Simulation summary

We ran r2SCAN meta-GGA on SrPd2Si2 (I4/mmm) and found that its volume is 18.5 Å³/atom.
When the tetragonal BaTiO<sub>3</sub>(100)/cubic TbNiSb(100) interface is calculated with r2SCAN+rVV10 with HSE06 band edges (remark: 4f levels left out), the valence offset (film less substrate) is -3.31 eV and the conduction offset (film less substrate) is -0.475 eV.
When the cubic MgTe<sub>2</sub>(100)/orthorhombic GeAsSe(001) interface is calculated with r2SCAN+rVV10 with HSE06 band edges, the valence offset (film less substrate) is 0.570 eV and the conduction offset (film less substrate) is 0.0355 eV.
When tetragonal SnO<sub>2</sub>(101)/rhombohedral RbDyO<sub>2</sub>(0001) is calculated with r2SCAN+rVV10, the work of separation is 0.647 J/m², the shortest distance across is 2.96 Å and the interface dipole is 4.17 eV.
We ran r2SCAN+rVV10 with HSE06 band edges on P63/mmc Ti2AlN(0001) on Fm-3m MnS(100) (remark: this method failed a lab check: a barrier's change between two metals on one substrate) and found that its electron barrier is 0.759 eV and its hole barrier is 2.06 eV.
We ran r2SCAN+rVV10 on Ag(001) bonded to Ta<sub>2</sub>C(01−12) (anti-CdI2 type) and found that its work of separation is 2.65 J/m², its work of adhesion (at most twice the metal's surface energy) is 2.59 J/m², its contact angle is 0 degrees and its spacing is 1.85 Å.
When MoSi<sub>2</sub>/GaP(001) is calculated with r2SCAN with HSE06 band edges (remark: this method failed a lab check: a barrier's change between two contacts on one III–V crystal; this method failed a lab check: a barrier's change between two nitrides or other such compounds on Si or Ge), the electron barrier is 1.04 eV and the hole barrier is 1.20 eV.
We ran r2SCAN+rVV10 on Ru(0001) bonded to HfO<sub>2</sub>(−111) (baddeleyite structure) (remark: this method failed a lab check: a work of adhesion's change between two substrates) and found that its work of separation is 1.54 J/m², its work of adhesion (at most twice the metal's surface energy) is 1.54 J/m² and its contact angle is 122 degrees.